Within r²SCAN-D4//ωB97X-D3(BJ), the gas-phase conversion of TaCl₄F to TaCl₃F₂ via protonolysis by HF with release of HCl (remark: the same calculation in ωB97M-V missed its lab check on transition metals' reaction enthalpies) is found to have a reaction enthalpy at 298 K of -41.0 kJ/mol.
Within r²SCAN+rVV10, monoclinic P21/c ZrO₂ with 3.12% Sr substitution on the cation sublattice and, on the O sublattice, 1.56% charge-compensating plus 3.12% uncompensated vacancies (0 GPa, Zr₃₁SrO₆₁ quasirandom supercell, single configuration) (remark: not checked against measurements) is found to have an energy relative to the polar Pca21 phase of -14.9 meV per formula unit.
Cadmium incorporated on the gallium sublattice neighboring cadmium incorporated on the gallium sublattice in hexagonal gallium mononitride (spin magnetic moments of 3 and 2 μB in charge states +1 and 0, respectively) was studied in r²SCAN (remark: the spin is unsure; one charge would lose its carrier to a band; such energies were too low in their lab check), where its vertical emission energy if radiative (electron capture at charge +1) equals 2.36 eV.
Aluminum incorporated on the yttrium sublattice neighboring germanium incorporated on the yttrium sublattice in cubic yttrium sesquioxide (charge +1, C1 symmetry, atom: the defect's Al, with 5 O as neighbours) was studied in r²SCAN, where its on-site force constant (stiffest axis, with all other atoms held) equals 19.3 eV/Å², its on-site force constant (middle axis, with all other atoms held) equals 15.7 eV/Å² and its on-site force constant (softest axis, with all other atoms held) equals 9.30 eV/Å².
a Si vacancy near the interface of Al2O3 on Si(001) (4.6 Å into the Si from interface 1, the upper (001) face of Si against Al2O3, at a site bonded to 4 Si) was studied in TASK (remark: one site in one model; a metastable level in HSE06; the defect moves or rebonds away from this site; a nearby site is lower; a lower state of another sort isn't counted; includes a wider rearrangement of the stack; not converged with the cell's size; the same calculation in HSE06 missed its lab check), where its transition level above valence band of Si (-1/-2) equals 0.75 eV.
An O atom (neighbours Ga at 1.84 Å (which has 4 O), In at 2.11 Å (3 O), In at 2.13 Å (5 O); 1.97 Å from the defect) at an O vacancy with one H 3.4 Å away (charge -1; as H on metal; the missing O was bonded to 3 In and 1 Ga; the metals nearest to the vacant site are In at 1.5 Å, In at 2.0 Å, Ga at 2.2 Å, In at 3.3 Å and Ga at 3.6 Å) in a-InGaO (In:Ga = 1:1) was studied in HSE06 on r²SCAN geometries (remark: such values missed their lab check; a learned potential made the glass; metals trap two of the electrons, and in HSE06 such forms are almost never as stable as charge +1), where its quadrupole coupling C_Q of ¹⁷O equals 5.07 MHz and its field-gradient asymmetry η equals 0.21.
Within HSE06 ΔSCF on r²SCAN+rVV10 geometries, a surface Zr atom (bonded to 6 O, and to Cl of the adsorbate; 1.5 Å below the adsorbate-free surface's top heavy atom; one of 2 alike) beside reacted PCl3 (split into ClP (on O) and 2 × Cl (on Zr)) on hydroxyl-covered monoclinic ZrO₂(-111) with a bridging OH density of 4.5 × 10¹⁴ cm⁻² (coverage 0.75 × 10¹⁴ cm⁻²) (remark: its lab check passed, but had no case like this; other products may be lower; less sure for a transition metal in a compound) is found to have a core-level Zr 3d5/2 binding-energy shift (relative to the substrate's own line) of 0.17 eV.
N interstitial near the SiO₂/Si₃N₄ interface (within amorphous SiO₂, 1.7 Å off interface 1, attached to 3 Si in charge state q = +1, to 2 Si in charge state q = -3) was studied in HSE06 (remark: one site in one model; one charge is only metastable; includes a wider rearrangement of the stack; the defect moves or rebonds away from this site; not converged with the cell's size; this method missed its lab check), where its transition level above valence band of amorphous Si3N4 (+1/0) equals -0.11 eV, its transition level below conduction band of amorphous Si3N4 (+1/0) equals 4.56 eV, its transition level above valence band of amorphous SiO2 (+1/0) equals 2.30 eV and its transition level below conduction band of amorphous SiO2 (+1/0) equals 5.18 eV.